First-principles data

Calculations on a (010)-oriented surface of cobalt gallium antimonide Co9Ga8Sb2 (P-1) with DFT (r2SCAN) yield a work function φ of 4.4 eV.